Calculated properties

[HSE06 (partly with r2SCAN force constants) + T-matrix and Boltzmann transport] zinc-blende SiC, substitutional Cr on the Si site (CrSi), 1E20 defects/cc, defect charge +2, free-carrier scattering off (remark: the same calculation in r2SCAN missed its lab check on dopants that give free carriers; may not be converged in the phonon mesh; from a small supercell, whose images affect the defect strongly): lattice thermal conductivity at 300 K (with only the defect's mass change) = 358 W/(m K)